{"formula": "InAl3AsPSb2", "sg": "Cm", "xc": "SCAN0", "ΔE_mix vs. Cm InAl3As2Sb2 and Cm InAl3P2Sb2 [meV atom⁻¹]": 5.856}